MnPt₅As in P4/mmm, #123 | phonons alone in PBEsol, with the spins held in order, at 300 K | electronic mean free path ℓ (300 K, phonon scattering only): 14.7 nm | electron-phonon resistivity ρe-ph at room temperature: 11.73 μΩ cm